r²SCAN predicts that Cu3Au-type Ag3Au has a density of 12.48 g/cc, an energy above the convex hull of competing phases of -4 meV atom⁻¹, an E_coh of 3.07 eV/atom and a N(EF) of 0.25 per eV per atom.